PET-OMat-S (machine-learned potential) run on tetragonal YAu₂Al₄Si (P4/nmm), neutral Si on the Au site (5-fold site), 32 atoms per supercell, pure elements as reference finished: formation energy = 1.8 eV
DFT-HSE06 run on tetragonal TaMo (110) (P4mm), 9.0 Å slab finished: density of states within about 0.2 eV of the Fermi level = 0.644 states/eV per atom
DFT-r2SCAN run on MgZnVO4 (Imma) finished: volume = 10 Å³ per atom
DFT-PBEsol run on tetragonal YAgCu (I4mm) finished: bulk modulus = 90 GPa